According to r2SCAN meta-GGA, tetragonal NbIr$_{2}$Co [P4/mmm, no. 123] has a formation energy per atom of -0.45 eV/atom.